Within DFT-HSE06, ScPtIn [P-62m] is found to have a computed energy band gap of 0.00 eV.
HfNb2C2 [Immm] was studied in DFT-r2SCAN, where its cell volume per atom equals 13.9 Å3/atom.
ordered ZnS0.8Te0.2 [Imm2] was studied in TASK, where its hole conductivity effective mass (directional harmonic mean) equals 0.445 m_0.
Within DD-r²SCANH, Sc2Si2O7 [P21/c] (at the lattice parameters of Y2Si2O7) is found to have a computed direct band gap of 7.800 eV.
Ge2STe [Cm] (-1% biaxial strain in the (001) plane) was studied in DFT-PBEsol, where its maximum first-shell bond length around tellurium equals 3.081 Å and its εzz (z normal to the (001) plane) equals 0.785 %.
AgGaSeTe [Cc] (at 1.5 gigapascals) was studied in DFT-HSE06, where its computed direct band gap equals 1.333 eV.
Cd3PBrI2 [Pm] ([010] axis strained uniaxially by -0.75%) was studied in r²SCAN+rVV10, where its computed energy band gap equals 1.61 eV.
AgAl2AsTe2 [I-4m2] was studied in PET-MAD-S 1.6 (machine-learned potential), where its cell volume per atom equals 28.0 Å3/atom.
Ca2MgNSb [P4/mmm] was studied in revPBE0, where its cell volume per atom equals 21.0 Å3/atom.
TaWN2 [Cmc21] was studied in DFT-PBEsol, where its Debye temperature ΘD from the average sound velocity equals 561.0 K.
Within PET-OMat-S (machine-learned potential), Ru3IrGeSi3 [R3] is found to have a shear modulus (VRH average) of 66.89 GPa, a polycrystalline Young's modulus (Hill) of 177.2 GPa, an elastic stiffness c11 of 288.2 GPa, an elastic stiffness c12 of 119.0 GPa, an elastic stiffness c13 of 97.14 GPa and an elastic stiffness c33 of 313.4 GPa.
Within DFT-PBEsol, Y2CuAgSn [Amm2] (at 4 gigapascals) is found to have a cell volume per atom of 20.7 Å3/atom.